crystal & space group & system & method & remark & result \\
\hline
Sn2Si2CGe3 & No. 6 & - & PBEsol & - & density of states within about 0.4 eV of the Fermi level 0.084 states/eV per atom; shear modulus (Hill average) 49.32 GPa; Young's modulus (Hill average) 122.4 GPa; Poisson's ratio (Hill average) 0.241; Vickers hardness (empirical estimate) 7.448 GPa \\
LiFeP & P4/nmm & S substituting for P, 1 in 8 & PBE & - & density of states within about 0.4 eV of the Fermi level 0.467 states/eV per atom \\
Pb3C2Ge & No. 156 & B substitutional on C (B_C) (site 2 of 2), 25% B & TPSS & - & density of states within about 0.4 eV of the Fermi level 0.244 states/eV per atom \\
TaWC & P3m1 & neutral W vacancy, 27-atom cell & r²SCAN & - & density of states within about 0.4 eV of the Fermi level 0.342 states/eV per atom \\
ZrTi7N4 & Amm2 & neutral Ti vacancy (site 3 of 4), 24-atom cell & PBEsol+SOC & - & density of states within about 0.4 eV of the Fermi level 0.650 states/eV per atom \\
AlB2-type MgB2 & No. 191 & neutral H interstitial (H_i), 24-atom cell & LDA & - & density of states within about 0.4 eV of the Fermi level 0.199 states/eV per atom \\
LiWO3 & No. 167 & - & LDA & - & density of states within about 0.4 eV of the Fermi level 0.275 states/eV per atom \\
NbW3S7Se & No. 156 & neutral missing S atom (v_S) (site 4 of 7), 36-atom cell & GFN1-xTB (tight binding) & - & density of states within about 0.4 eV of the Fermi level 0.293 states/eV per atom \\
rock-salt VC & No. 225 & - & PBEsol & - & density of states within about 0.4 eV of the Fermi level 0.548 states/eV per atom; Drude plasma energy (mean over directions) 6.196 eV; resistivity times mean free path, ρλ (mean over directions) 6.341 10⁻¹⁶ Ω m² \\
Ti2MnFe9N3 & No. 164 & - & RPBE & - & density of states within about 0.4 eV of the Fermi level 0.908 states/eV per atom; spin polarisation near the Fermi level 24.72 %; largest spin moment on one atom 3.535 μB \\
fcc Pt & - & - & LAK & doubtful & density of states within about 0.4 eV of the Fermi level 1.513 states/eV per atom \\
TaC & No. 186 & neutral missing Ta atom (v_Ta) (site 1 of 2), 32-atom cell & PBEsol & - & density of states within about 0.4 eV of the Fermi level 0.380 states/eV per atom \\
δ-MoN & No. 186 & W substitutional on Mo (W_Mo) (site 2 of 2), 12.5% W & r²SCAN & - & density of states within about 0.4 eV of the Fermi level 0.380 states/eV per atom \\
α-Zr & - & neutral H interstitial (H_i), 36-atom cell & PBE & - & density of states within about 0.4 eV of the Fermi level 1.071 states/eV per atom \\
Li4CaMgSi2 & No. 160 & neutral missing Li atom (v_Li) (next to 4 Li, 3 Mg and 3 Si), 32-atom cell & PBE & - & density of states within about 0.4 eV of the Fermi level 0.207 states/eV per atom \\
Hf5Zr & No. 187 & - & PBEsol & - & density of states within about 0.4 eV of the Fermi level 0.891 states/eV per atom; energy of mixing from Zr and Hf in the P6/mmm structure -11.23 meV/atom \\